Computed values

Compound & System & Functional & Remark & Result \\
\hline
gamma2′-AuCd & - & r2SCAN + spin-orbit coupling + Boltzmann transport & the same calculation in r2SCAN missed its lab check & electron-phonon resistivity at 673 K along [100] 19.1 μΩ-cm; ρ$_{b}$(673 K), phonon-limited 23.7 μΩ-cm; c-axis phonon-limited resistivity at 673 K 23.2 μΩ-cm; phonon-limited electrical resistivity at 673 K, averaged over directions 21.8 μΩ-cm \\
amorphous Al$_{2}$O$_{3}$ with 7.2 OH/nm² & reaction OH* + HCOOH → O2CH* + H2O, 1.11 nm² of surface per supercell & ωB97M-V//r2SCAN+rVV10 & r2SCAN+rVV10 missed its lab check on barriers; includes a surface proton's move; one patch of a glass that a learned potential made; the slab has a lower form & activation barrier relative to the adsorbed state 0.07 eV \\